AlGeSe in R-3m by r²SCAN+rVV10 => formation energy -0.57 eV/atom
Rb3Cu4Se8 in P4/m by r2SCAN => formation energy -0.50 eV/atom
LiAlSi2O6 in C222 by r²SCAN+D4 => formation energy -3.01 eV/atom [lab value: LiAlSi2O6 (α-spodumene, C2/c): formation enthalpy = -729.4 kcal/mol]
VMo3O6 in R3 by r²SCAN+U+rVV10 => formation energy -2.08 eV/atom
SrFe4B4 in P4_2/n by r2SCAN => formation energy -0.14 eV/atom
Cr5Ga in C2/m by HSE06+D3 => formation energy -0.04 eV/atom
Cd2GeSe4 in Pnma by HSEsol => formation energy -0.51 eV/atom
Tl2SiS3 in P-1 by rev-vdW-DF2 => formation energy -0.62 eV/atom
HgCr2O4 in Fd-3m by r²SCAN+U+rVV10 => formation energy -1.83 eV/atom
Ca2ZnAl2N4 in P6_3/mmc by r2SCAN => formation energy -1.02 eV/atom
LiTiAl2 in P4/mmm by r2SCAN => formation energy -0.30 eV/atom
K2WCl4 in P4/mmm by r²SCAN+U => formation energy -1.55 eV/atom